First-principles data

[r2SCAN] Ni_i in amorphous LaAlO3, charge -1, mean over cells' lowest sites (remark: this method missed its lab check; a learned potential made the glass; charge or spin leaves the guest in some cells): NN distance around Ni = 1.88 angstrom
[r2SCAN] GaP (F-43m), Ni on Ga's site at the perfect screw dislocation, Burgers vector 1/2⟨110⟩, line along ⟨110⟩, core structure: glide set, reconstructed with a double period, one defect per 15.4 Å of line: nearest-neighbor distance of Ni at the dislocation core, charge state -1 = 2.22 angstrom, q_Löwdin(Ni) at the dislocation core, defect charge q = -1 = 0.61 e, distance of the lowest-energy site from the dislocation core centre, charge state -1 = 2.6 angstrom, excess Voronoi volume of its most stable site in the clean dislocation core, for charge state -1 = 6.3 %
[r2SCAN] Ni_i in amorphous MgSiO3, charge 0, mean over cells' lowest sites (remark: this method missed its lab check; a learned potential made the glass): NN distance around Ni = 1.85 angstrom
[r2SCAN] GaAs (F-43m), Ni on Ga's site at the Ga core of the 30° Shockley partial, Burgers vector 1/6⟨112⟩, line along ⟨110⟩, glide plane (111), core structure: glide set, with its core atoms paired along the line, one defect per 16.0 Å of line: nearest-neighbor distance of Ni at the dislocation core, charge state 0 = 2.28 angstrom, q_Löwdin(Ni) at the dislocation core, defect charge q = 0 = 0.68 e, local magnetic moment of Ni at the dislocation core, charge state 0 (Hirshfeld partitioning) = 0.78 μB, distance of the lowest-energy site from the dislocation core centre, charge state 0 = 0.7 angstrom, excess Voronoi volume of its most stable site in the clean dislocation core, for charge state 0 = -0.4 %
[r2SCAN] Ni_i in amorphous Y2Si2O7, charge +1, mean over cells' lowest sites (remark: this method missed its lab check; a learned potential made the glass): NN distance around Ni = 1.98 angstrom
[r2SCAN] an extra Ni atom in amorphous sp²-bonded BN, charge 0, mean over cells' lowest sites (remark: this method missed its lab check; the glass is a bond-switching model): NN distance around Ni = 1.89 angstrom
[r2SCAN] InP (F-43m), Ni on In's site at the In core of the Lomer edge dislocation, Burgers vector 1/2⟨110⟩, line along ⟨110⟩, glide plane (001), core structure: 5/7 ring, one defect per 16.7 Å of line (remark: the crystal between the cell's cores is strongly sheared): nearest-neighbor distance of Ni at the dislocation core, charge state +1 = 2.19 angstrom, q_Löwdin(Ni) at the dislocation core, defect charge q = +1 = 0.71 e, local magnetic moment of Ni at the dislocation core, charge state +1 (Hirshfeld partitioning) = 1.01 μB, distance of the lowest-energy site from the dislocation core centre, charge state +1 = 2.8 angstrom, excess Voronoi volume of its most stable site in the clean dislocation core, for charge state +1 = 5.7 %